DFT results

According to r²SCAN, the neutral Ni_Pd defect in Pd2NiZn (Fm-3m, no. 225) (32-atom cell) (remark: doubtful: the cells may be in different spin or electronic states, so their differences needn't come from the stated change) has a density of states within about 0.4 eV of the Fermi level of 0.644 states/eV per atom, a spin polarisation near the Fermi level of -63.05 %, a net spin moment of the cell of 7.883 μB and a largest spin moment on one atom of 0.959 μB. At the optB88-vdW level, TiMo2NbTe7Se (Pm, no. 6) shows a density of states within about 0.4 eV of the Fermi level of 0.668 states/eV per atom. At the rMS-RPBEl level, the neutral V_Se defect (site 1 of 2) in Pd3Se4 (R-3m, no. 166) (28-atom cell) shows a density of states within about 0.4 eV of the Fermi level of 0.465 states/eV per atom. According to r²SCAN, the neutral Co_i defect in HfCoNiSi3 (R3m, no. 160) (24-atom cell) has a density of states within about 0.4 eV of the Fermi level of 0.324 states/eV per atom. According to PBEsol, Sc2Hf2Ir3 (R-3m, no. 166) has a density of states within about 0.4 eV of the Fermi level of 0.402 states/eV per atom. At the HSE06 level, the Sb_Te defect (next to 1 Pt and 2 V) in a sheet of PtV2Te6 (1 in 18) shows a density of states within about 0.4 eV of the Fermi level of 0.205 states/eV per atom, a spin polarisation near the Fermi level of 12.09 % and a largest spin moment on one atom of 2.096 μB. At the rMS-RPBEl level, the neutral Al_Nb defect in Nb6MnAl (Pm-3, no. 200) (32-atom cell) shows a density of states within about 0.4 eV of the Fermi level of 0.828 states/eV per atom, a spin polarisation near the Fermi level of -4.70 % and a net spin moment of the cell of 3.122 μB. At the HSE06 level, the Co_Cu defect in Ca2Pt3Cu (R-3m, no. 166) (1 in 4) shows a density of states within about 0.4 eV of the Fermi level of 0.387 states/eV per atom, a spin polarisation near the Fermi level of -1.45 %, a net spin moment of the cell of 2.341 μB and a largest spin moment on one atom of 2.104 μB. At the GAM level, the neutral V_Nb defect (site 1 of 3) in TaNb7 (I4/mmm, no. 139) (32-atom cell) shows a density of states within about 0.4 eV of the Fermi level of 1.412 states/eV per atom. At the HSE03 level, the neutral N_i defect in AgAl2Te4 (P-42m, no. 111) (28-atom cell) shows a density of states within about 0.4 eV of the Fermi level of 0.325 states/eV per atom. According to r²SCAN+SOC, P substituting for As (3-fold site) in MoNiAs (P-62m) (1 in 9) has a density of states within about 0.4 eV of the Fermi level of 0.670 states/eV per atom. At the HSE06 level, the neutral V_Sr defect in Sr2ZnGa3Al4 (P-4m2, no. 115) (40-atom cell) shows a density of states within about 0.4 eV of the Fermi level of 0.245 states/eV per atom. According to r²SCAN+SOC, the neutral B_i defect in MoPd6Zn (P4/mmm, no. 123) (32-atom cell) has a density of states within about 0.4 eV of the Fermi level of 0.531 states/eV per atom. At the HSE06 level, a neutral Sb vacancy (next to 2 Au and 8 Ti) in Ti10AuSb5 (C2) (32-atom cell) shows a density of states within about 0.4 eV of the Fermi level of 0.632 states/eV per atom. At the AM05 level, C substituting for B (site 3 of 4) in FeCo2NiB4 (Pm) (1 in 16) shows a density of states within about 0.4 eV of the Fermi level of 0.419 states/eV per atom. According to PBEsol, CuAl2-type FeGe2 has a density of states within about 0.4 eV of the Fermi level of 0.561 states/eV per atom, a spin polarisation near the Fermi level of -31.58 % and a largest spin moment on one atom of 1.162 μB. In the lab, FeGe2 (I4/mcm) shows an ordered moment of 1 μB (for Fe, 4.2 K, approximate).